We ran TASK on Ga_i near the a-Al2O3/a-InGa3Zn2O8 interface (6.8 Å into the amorphous InGa3Zn2O8 from interface 1, bonded to 4 O at charge +3, bonded to 1 In + 3 O at charge +1) (remark: one site in one model; one charge is only metastable; the glass itself may hold the carrier; includes a wider rearrangement of the stack; not converged with the cell's size; the same calculation in HSE06 missed its lab check) and found that its Fermi level above the amorphous InGa3Zn2O8 VBM at which charge states +3 and +2 have equal formation energy is 3.54 eV.

We ran r²SCAN on O vacancy with added N near the amorphous HfO2/amorphous InGa3Zn2O8 interface (distance from interface 1 into the amorphous InGa3Zn2O8: 0.7 Å) (remark: one site in one model; a metastable level in HSE06; the glass itself may hold the carrier; includes a wider rearrangement of the stack; an unsure charge correction; the same calculation in HSE06 missed its lab check) and found that its Fermi level above the amorphous InGa3Zn2O8 VBM at which charge states +5 and +4 have equal formation energy is 0.87 eV.